Calculated properties

Within BEEF-vdW + harmonic transition-state theory on rescaled rev-vdW-DF2 geometries and vibrations, outward H diffusion at Rh(111) (the most weakly bound atom of an adsorbed layer of 14.2 H atoms/nm² (8 per cell), with the others left on the surface, from its most stable site up to 2.15 Å deep to that on the surface, no tunneling) (remark: not checked against measurements) is found to have a decadic logarithm of the 200 °C rate coefficient in s⁻¹ of 10.5, a decadic logarithm of the 300 °C rate coefficient in s⁻¹ of 10.9 and a decadic logarithm of the 400 °C rate coefficient in s⁻¹ of 11.2.